Computed values

Formula, Functional, Modulus of elasticity in shear [GPa], Young modulus [GPa], Poisson's ratio ν, Density [g/cm3], Modulus of hydrostatic compression [GPa], Universal anisotropy index (5G_V/GR + KV/KR − 6), expt.
monoclinic Ga2O3, r2SCAN, 79.6, 208, 0.31, 5.93, 181, 0.90, "shear modulus = 88 GPa (β, single crystal), Young's modulus = 261 GPa (β, single crystal, nanomechanical resonators), Poisson's ratio = 0.295 (β, 298 K, Voigt average of measured single-crystal stiffnesses), density = 5.9 g/cm³ (β), bulk modulus = 202 GPa (β)"